Calculated properties

HSE06 ΔSCF on r2SCAN geometries gives an In atom (neighbours O at 2.08, 2.11, 2.14, 2.14 and 2.20 Å; nearest metal In at 3.15 Å; 2.43 Å from the defect) at an O vacancy (charge +2; the missing O was bonded to 4 In; nearest metals In at 2.3 Å, In at 2.4 Å, In at 2.4 Å, In at 2.8 Å and In at 3.4 Å) in amorphous In-Ga-Zn oxide (In:Ga:Zn = 10:1:1) (remark: not checked against measurements; a learned potential made the glass; without the cell's charged background, about 0.2 eV higher per unit of positive charge) an In 3d BE shift vs. mean In BE of the defect-free film of 0.35 eV.
HSE06 ΔSCF on r2SCAN geometries gives an In atom (with a share of the trapped electrons; neighbours O at 2.06, 2.07, 2.17, 2.26 and 2.27 Å; nearest metal In at 3.02 Å; 4.7 Å from the defect) at an O vacancy holding one H (charge -1; as H on metal; the missing O was bonded to 2 In, 1 Ga and 1 Zn; nearest metals Zn at 1.9 Å, Ga at 2.0 Å, In at 2.1 Å, In at 2.4 Å and Ga at 3.4 Å) in amorphous 3:1:2 indium-gallium-zinc oxide (remark: not checked against measurements; a learned potential made the glass; it may ionize in a larger cell; metals trap two of the electrons, and in HSE06 such forms are almost never as stable as charge +1; without the cell's charged background, about 0.2 eV higher per unit of positive charge) an In 3d BE shift vs. mean In BE of the defect-free film of -0.35 eV.
r2SCAN ΔSCF predicts that an In atom (with a share of the trapped electrons; neighbours O at 2.11, 2.17 and 2.19 Å; nearest metal In at 2.91 Å; 3.69 Å from the defect) at interstitial H (charge -1; as a hydroxyl; nearest metals Zn at 2.5 Å, Ga at 2.5 Å, In at 2.8 Å, Zn at 2.8 Å and In at 3.0 Å) in amorphous In-Ga-Zn oxide (In:Ga:Zn = 2:2:1) (remark: not checked against measurements; a learned potential made the glass; metals trap two of the electrons, and in HSE06 such forms are almost never as stable as charge +1; without the cell's charged background, about 0.2 eV higher per unit of positive charge) has an In 3d BE shift vs. mean In BE of the defect-free film of -0.16 eV.
HSE06 ΔSCF on r2SCAN geometries gives an In atom (neighbours O at 2.11, 2.12, 2.15 and 2.19 Å; H at 1.80 Å; nearest metal Zn at 3.00 Å; 1.8 Å from the defect) at interstitial H (charge -1; as H on metal; nearest metals In at 1.8 Å, Zn at 2.0 Å, In at 2.8 Å, Ga at 2.9 Å and Zn at 3.2 Å) in amorphous 1:3:2 indium-gallium-zinc oxide (remark: not checked against measurements; a learned potential made the glass; usually not the lowest form at this charge; without the cell's charged background, about 0.2 eV higher per unit of positive charge) an In 3d BE shift vs. mean In BE of the defect-free film of -0.25 eV.
LAK ΔSCF on r2SCAN geometries gives an In atom (with a share of the trapped electrons; neighbours O at 2.11, 2.12 and 2.18 Å; nearest metal In at 2.67 Å; 2.66 Å from the defect) at interstitial H (charge -1; as a hydroxyl; nearest metals Ga at 2.6 Å, In at 2.7 Å, In at 2.7 Å, In at 2.9 Å and Zn at 3.0 Å) in a-InGaZnO4 at a low density of 5.24 g/cm³ (remark: not checked against measurements; a learned potential made the glass; metals trap two of the electrons, and in HSE06 such forms are almost never as stable as charge +1; includes a lasting rearrangement of the glass; without the cell's charged background, about 0.2 eV higher per unit of positive charge) an In 3d BE shift vs. mean In BE of the defect-free film of -0.12 eV.
LAK ΔSCF on r2SCAN geometries predicts that an In atom (with a share of the trapped electrons; neighbours O at 2.12, 2.13 and 2.28 Å; nearest metal Zn at 2.59 Å; 2.67 Å from the defect) at interstitial H (charge -1; as a hydroxyl; nearest metals In at 2.6 Å, Zn at 2.6 Å, In at 2.7 Å, Zn at 2.7 Å and In at 2.8 Å) in amorphous 5:1:6 indium-gallium-zinc oxide (remark: not checked against measurements; a learned potential made the glass; the structure isn't a minimum in HSE06; it may ionize in a larger cell; metals trap two of the electrons, and in HSE06 such forms are almost never as stable as charge +1; without the cell's charged background, about 0.2 eV higher per unit of positive charge) has an In 3d BE shift vs. mean In BE of the defect-free film of -0.37 eV.
r2SCAN ΔSCF gives an In atom (neighbours O at 2.04, 2.07, 2.11, 2.17 and 2.56 Å; nearest metal Ga at 3.22 Å; 2.47 Å from the defect) at an O vacancy (charge +2; the missing O was bonded to 3 In; nearest metals In at 2.1 Å, In at 2.4 Å, In at 2.5 Å, Ga at 3.1 Å and Zn at 3.5 Å) in amorphous 5:1:3 indium-gallium-zinc oxide (remark: not checked against measurements; a learned potential made the glass; without the cell's charged background, about 0.2 eV higher per unit of positive charge) an In 3d BE shift vs. mean In BE of the defect-free film of 0.32 eV.
PBEsol ΔSCF on HSE06 geometries predicts that an In atom (bonded to 3 O at 2.06 to 2.19 Å and 1 N at 2.16 Å; bonded to the added N; 1.0 Å into the amorphous Al2O3 from the interface) at an O vacancy with added N (charge -1; 2.6 Å into the amorphous Al2O3 from the interface) in a stack of amorphous Al2O3 on amorphous InGaZnO4 (remark: atoms' shifts narrowly missed their lab check; one small model of the interface; includes a wider rearrangement of the stack; the band offset between the layers probably has the wrong sign) has a ΔE_B(In 3d) referenced to the average line position inside the a-InGaZnO4 layer without the defect of 0.31 eV, an In 3d initial-state shift with respect to the average binding energy in the interior of the amorphous InGaZnO4 without the defect of 0.24 eV and a screening contribution to the In 3d binding-energy shift with respect to the average inside the a-InGaZnO4 without the defect of 0.07 eV.
r2SCAN ΔSCF predicts that an In atom (neighbours O at 2.11, 2.13, 2.15, 2.22 and 2.27 Å; H at 1.82 Å; nearest metal Zn at 3.17 Å; 1.82 Å from the defect) at interstitial H (charge -1; as H on metal; nearest metals In at 1.8 Å, In at 2.1 Å, Zn at 2.2 Å, Zn at 2.8 Å and Ga at 3.0 Å) in amorphous 4:1:1 indium-gallium-zinc oxide (remark: not checked against measurements; a learned potential made the glass; the structure isn't a minimum in HSE06; usually not the lowest form at this charge; without the cell's charged background, about 0.2 eV higher per unit of positive charge) has an In 3d BE shift vs. mean In BE of the defect-free film of -0.42 eV.
r2SCAN ΔSCF predicts that an In atom (with a share of the trapped electrons; neighbours O at 2.05, 2.18, 2.25, 2.29 and 2.35 Å; nearest metal In at 2.99 Å; 1.94 Å from the defect) at an O vacancy (charge 0; the missing O was bonded to 3 In and 1 Zn; nearest metals In at 1.9 Å, In at 2.2 Å, Zn at 2.3 Å, In at 2.3 Å and Zn at 3.2 Å) in amorphous 4:2:3 indium-gallium-zinc oxide (remark: not checked against measurements; a learned potential made the glass; it may ionize in a larger cell) has an In 3d BE shift vs. mean In BE of the defect-free film of -0.69 eV.
PBEsol ΔSCF on r2SCAN geometries predicts that interstitial arsenic (As(i)) in CuAu-I ordered InGaAs2 (In and Ga in alternate (001) planes (the real alloy is mostly random), charge +1, atom: In with 4 As at 2.63 to 2.69 Å, 4.1 Å from the defect) (remark: such values missed their lab check, which had only other elements; one k-point can split like atoms by about 0.3 eV) has an In 3d XPS chemical shift relative to the defect-free host of 0.28 eV.
r2SCAN ΔSCF gives an In atom (with a share of the trapped electrons; neighbours O at 2.09, 2.18, 2.24 and 2.38 Å; nearest metal In at 2.80 Å; 2.05 Å from the defect) at an O vacancy holding one H (charge -1; as H on metal; the missing O was bonded to 3 In; nearest metals In at 2.1 Å, In at 2.1 Å, In at 2.3 Å, In at 3.5 Å and Zn at 3.5 Å) in In-Zn-O in the amorphous phase (In:Zn at. ratio 1:5) (remark: not checked against measurements; a learned potential made the glass; it may ionize in a larger cell; metals trap two of the electrons, and in HSE06 such forms are almost never as stable as charge +1; without the cell's charged background, about 0.2 eV higher per unit of positive charge) an In 3d BE shift vs. mean In BE of the defect-free film of -0.56 eV.
LAK ΔSCF on r2SCAN geometries predicts that an In atom (with a share of the trapped electrons; neighbours O at 2.10, 2.25, 2.33 and 2.40 Å; nearest metal In at 2.82 Å; 2.94 Å from the defect) at interstitial H (charge -1; as a hydroxyl; nearest metals In at 2.6 Å, In at 2.7 Å, In at 2.9 Å, In at 2.9 Å and Ga at 3.2 Å) in amorphous 3:2:1 indium-gallium-zinc oxide (remark: not checked against measurements; a learned potential made the glass; it may ionize in a larger cell; metals trap two of the electrons, and in HSE06 such forms are almost never as stable as charge +1; without the cell's charged background, about 0.2 eV higher per unit of positive charge) has an In 3d BE shift vs. mean In BE of the defect-free film of -0.17 eV.
HSE06 ΔSCF on r2SCAN geometries predicts that an In atom (neighbours O at 2.05, 2.15, 2.20 and 2.20 Å; H at 1.80 Å; nearest metal In at 3.28 Å; 1.8 Å from the defect) at interstitial H (charge -1; as H on metal; nearest metals In at 1.8 Å, Ga at 2.4 Å, In at 2.6 Å, In at 3.2 Å and Zn at 3.4 Å) in amorphous 2:1:1 indium-gallium-zinc oxide (remark: not checked against measurements; a learned potential made the glass; usually not the lowest form at this charge; includes a lasting rearrangement of the glass; without the cell's charged background, about 0.2 eV higher per unit of positive charge) has an In 3d BE shift vs. mean In BE of the defect-free film of -0.34 eV.
HSE06 ΔSCF on r2SCAN geometries predicts that an In atom (neighbours O at 2.15, 2.21, 2.24, 2.34, 2.35 and 2.57 Å; H at 1.81 Å; nearest metal In at 2.89 Å; 1.81 Å from the defect) at interstitial H (charge -1; as H on metal; nearest metals In at 1.8 Å, In at 2.2 Å, In at 2.5 Å, In at 3.0 Å and In at 3.2 Å) in amorphous In-Ga oxide (In:Ga = 2:1) (remark: not checked against measurements; a learned potential made the glass; usually not the lowest form at this charge; includes a lasting rearrangement of the glass; without the cell's charged background, about 0.2 eV higher per unit of positive charge) has an In 3d BE shift vs. mean In BE of the defect-free film of 0.13 eV.
r2SCAN ΔSCF gives an In atom (with a share of the trapped electrons; neighbours O at 2.18, 2.22, 2.32 and 2.38 Å; nearest metal Zn at 2.67 Å; 1.62 Å from the defect) at an O vacancy holding one H (charge -1; as H on metal; the missing O was bonded to 3 Ga; nearest metals In at 1.6 Å, Zn at 1.7 Å, In at 2.6 Å, Ga at 2.7 Å and Zn at 3.9 Å) in amorphous 1:2:1 indium-gallium-zinc oxide (remark: not checked against measurements; a learned potential made the glass; metals trap two of the electrons, and in HSE06 such forms are almost never as stable as charge +1; without the cell's charged background, about 0.2 eV higher per unit of positive charge) an In 3d BE shift vs. mean In BE of the defect-free film of -0.30 eV.
LAK ΔSCF on r2SCAN geometries gives an In atom (with a share of the trapped electrons; neighbours O at 2.06, 2.18, 2.21 and 2.35 Å; nearest metal In at 2.77 Å; 3.78 Å from the defect) at interstitial H (charge -1; as a hydroxyl; nearest metals Ga at 2.3 Å, Ga at 2.5 Å, In at 2.7 Å, Ga at 2.9 Å and In at 3.1 Å) in In-Ga-O in the amorphous phase (In:Ga at. ratio 1:2) (remark: not checked against measurements; a learned potential made the glass; metals trap two of the electrons, and in HSE06 such forms are almost never as stable as charge +1; without the cell's charged background, about 0.2 eV higher per unit of positive charge) an In 3d BE shift vs. mean In BE of the defect-free film of -0.39 eV.
LAK ΔSCF on r2SCAN geometries gives an In atom (with a share of the trapped electrons; neighbours O at 2.05, 2.06 and 2.08 Å; nearest metal In at 2.66 Å; 2.49 Å from the defect) at interstitial H (charge -1; as a hydroxyl; nearest metals Zn at 2.2 Å, Zn at 2.3 Å, In at 2.5 Å, Zn at 2.7 Å and Zn at 2.9 Å) in amorphous In-Ga-Zn oxide (In:Ga:Zn = 1:1:4) (remark: not checked against measurements; a learned potential made the glass; metals trap two of the electrons, and in HSE06 such forms are almost never as stable as charge +1; includes a lasting rearrangement of the glass; without the cell's charged background, about 0.2 eV higher per unit of positive charge) an In 3d BE shift vs. mean In BE of the defect-free film of -0.51 eV.
LAK ΔSCF on r2SCAN geometries gives an In atom (with a share of the trapped electrons; neighbours O at 2.14, 2.21 and 2.30 Å; nearest metal Zn at 2.83 Å; 2.73 Å from the defect) at interstitial H (charge -1; as a hydroxyl; nearest metals Zn at 2.5 Å, Zn at 2.5 Å, Zn at 2.6 Å, In at 2.7 Å and In at 2.7 Å) in amorphous 2:1:3 indium-gallium-zinc oxide (remark: not checked against measurements; a learned potential made the glass; metals trap two of the electrons, and in HSE06 such forms are almost never as stable as charge +1; includes a lasting rearrangement of the glass; without the cell's charged background, about 0.2 eV higher per unit of positive charge) an In 3d BE shift vs. mean In BE of the defect-free film of -0.39 eV.
r2SCAN ΔSCF predicts that an yttrium substitutional on indium (Y(In)) in bixbyite indium sesquioxide (charge 0, on the In site with 6 O at 2.13 to 2.23 Å, atom: In with 6 O at 2.13 to 2.23 Å, 5.1 Å from the defect) (remark: such values missed their lab check, which had only other elements) has an In 3d XPS chemical shift vs. the equivalent site in the defect-free crystal of -0.04 eV, an In 3d BE shift referenced to the mean over In sites in the pristine host of -0.02 eV, an initial-state contribution to the In 3d core-level shift relative to the same site in the perfect crystal of -0.04 eV and a screening contribution to the In 3d binding-energy shift with respect to the corresponding site in the pristine crystal of 0.00 eV.
r2SCAN ΔSCF predicts that an In atom (neighbours O at 1.99, 2.02, 2.09 and 2.16 Å; nearest metal In at 3.04 Å; 2.07 Å from the defect) at an O vacancy (charge +2; the missing O was bonded to 4 In; nearest metals In at 2.1 Å, In at 2.3 Å, In at 2.3 Å, In at 2.6 Å and Zn at 3.0 Å) in In-Zn-O in the amorphous phase (In:Zn at. ratio 1:1) (remark: not checked against measurements; a learned potential made the glass; without the cell's charged background, about 0.2 eV higher per unit of positive charge) has an In 3d BE shift vs. mean In BE of the defect-free film of 0.32 eV.
r2SCAN ΔSCF gives the metal atom (of those within 4 Å) whose 1s level changes most at interstitial H (charge +1) in In-Zn-O in the amorphous phase (In:Zn at. ratio 5:1) (remark: not checked against measurements; a learned potential made the glass; without the cell's charged background, about 0.2 eV higher per unit of positive charge) an avg. ΔBE(In 3d) (5 In sites, vs. mean In BE of the defect-free film) of 0.25 eV, a minimum In 3d core-level shift (CLS) across 5 In sites, referenced to the mean In binding energy in the defect-free film of 0.17 eV and a shift in In 3d core-electron binding energy (ΔCEBE) from the In average of the film without defects, maximum of 5 indium sites of 0.36 eV.
HSE06 ΔSCF on r2SCAN geometries predicts that a hydrogen–indium defect pair (H(i)–In(Hf)) in monoclinic hafnium dioxide (P21/c) (charge 0, atom: In with 7 O at 2.09 to 2.38 Å, part of the defect) (remark: such values missed their lab check, which had only other elements) has an In 3d core-level binding energy shift relative to substitutional In on the Hf site in charge state -1 of 0.41 eV.
HSE06 ΔSCF gives an In atom (bonded to 6 O at 2.01 to 2.45 Å; 0.7 Å into the amorphous SiO2 from the interface) in a stack of amorphous SiO2 on an amorphous InGaZnO4 substrate (remark: atoms' shifts narrowly missed their lab check; one small model of the interface; includes this model's interface dipole) a ΔE_B(In 3d) referenced to the average line position inside the a-InGaZnO4 layer of 1.09 eV.
HSE06 ΔSCF on r2SCAN geometries gives an In atom (neighbours O at 2.03, 2.05, 2.05 and 2.09 Å; nearest metal In at 3.27 Å; 2.46 Å from the defect) at an O vacancy (charge +2; the missing O was bonded to 2 In and 1 Ga; nearest metals In at 2.2 Å, Ga at 2.5 Å, In at 2.5 Å, Zn at 3.4 Å and In at 3.9 Å) in amorphous 1:1:2 indium-gallium-zinc oxide (remark: not checked against measurements; a learned potential made the glass; includes a lasting rearrangement of the glass; without the cell's charged background, about 0.2 eV higher per unit of positive charge) an In 3d BE shift vs. mean In BE of the defect-free film of -0.16 eV.
r2SCAN ΔSCF gives an In atom (neighbours O at 2.07, 2.08, 2.13, 2.15 and 2.15 Å; nearest metal In at 3.16 Å) in amorphous In-Ga-Zn oxide (In:Ga:Zn = 3:1:1) (defect-free, quenched sample 4) (remark: not checked against measurements; a learned potential made the glass) an In 3d BE shift vs. mean In BE of the defect-free film of 0.37 eV.
PBEsol ΔSCF on HSE06 geometries predicts that an In atom (bonded to 4 O at 2.07 to 2.42 Å and 1 N at 2.10 Å; bonded to the added N; 2.3 Å into the amorphous In2O3 from the interface) at an O vacancy with added NH (charge 0; 1.0 Å into the amorphous In2O3 from the interface) in a stack of amorphous HfO2 on an amorphous In2O3 substrate (remark: atoms' shifts narrowly missed their lab check; one small model of the interface) has an In 3d binding energy shift with respect to the same atom without the defect of -0.12 eV, an initial-state component of the In 3d CLS vs. the same atom in the defect-free cell of -0.06 eV and a contribution of final-state screening to the indium 3d XPS shift compared with the same atom without the defect of -0.06 eV.
r2SCAN ΔSCF on HSE06 geometries gives an In atom (bonded to 5 O at 2.06 to 2.27 Å; 3.3 Å from the defect's centre; 6.6 Å into the amorphous In3GaZn2O8 from the interface) at an O vacancy with added 2 H (charge +2; 6.0 Å into the amorphous In3GaZn2O8 from the interface) in a stack of amorphous Al2O3 on an amorphous In3GaZn2O8 substrate (remark: atoms' shifts narrowly missed their lab check; one small model of the interface; includes a wider rearrangement of the stack; the passivant doesn't stay bonded at the defect) a ΔE_B(In 3d) referenced to the average line position inside the a-In3GaZn2O8 layer without the defect of 0.85 eV.
LAK ΔSCF on r2SCAN geometries gives an In atom (neighbours O at 2.17, 2.19, 2.22, 2.23, 2.23, 2.41 and 2.44 Å; nearest metal In at 3.26 Å; 2.81 Å from the defect) at interstitial H (charge +1; as a hydroxyl; nearest metals In at 2.7 Å, In at 2.8 Å, In at 2.8 Å, Ga at 3.0 Å and In at 3.2 Å) in In-Ga-O in the amorphous phase (In:Ga at. ratio 3:1) (remark: not checked against measurements; a learned potential made the glass; includes a lasting rearrangement of the glass; without the cell's charged background, about 0.2 eV higher per unit of positive charge) an In 3d BE shift vs. mean In BE of the defect-free film of -0.03 eV.